1. CaMgIn (No. 139), Cd on the Mg site, 1 of 10 replaced: DFT-LDA (remark: doubtful: it includes the strain energy of another functional's geometry) substitutional energy -0.21 eV
2. La3BiIn4O12 (No. 6): r2SCAN-L conduction-band effective mass 1.12 mₑ
3. Ti3Cu4Ge2 (P-62m): hybrid DFT (HSE06) (remark: doubtful: it includes the strain energy of another functional's geometry) formation energy -0.35 eV per atom
4. Th2NBiO (I-4m2), (100) surface, 4.1 Å film: DFT (r2SCAN) electron affinity 1.99 eV
5. Ga2AlAs3 (100) surface (No. 5), film thickness 18.0 Å: HSE03 IP 5.40 eV
6. FeNb2S6, sheet: MS-B86bl work function Φ 5.48 eV
7. La3AlO (No. 63): AM05 density of states within about 0.4 eV of the Fermi energy 0.906 states/eV per atom
8. LaScPd2Ga2 (P-3m1), (10-10) surface, 3.8 Å film: BLYP (remark: doubtful) density of states within about 0.2 eV of the Fermi energy 1.276 states/eV per atom
9. KBr3 (11-20) surface (No. 166), film thickness 10.6 Å: hybrid DFT (HSE06) IP 7.02 eV
10. Cd2Hg3Te5 (No. 8), neutral Cd-on-Hg antisite defect (site 2 of 2), 30-site supercell: hybrid DFT (HSE06) calculated widest gap in the density of states around E_F 0.612 eV, calculated HOMO-LUMO gap 0.612 eV
11. ZrFeOs2B2 (No. 65): DFT (r2SCAN) total magnetic moment per atom 0.41 μB per atom
12. Y4Hf2ZrO12 (No. 1): r2SCAN-L (remark: doubtful) conduction-band effective mass 2.05 mₑ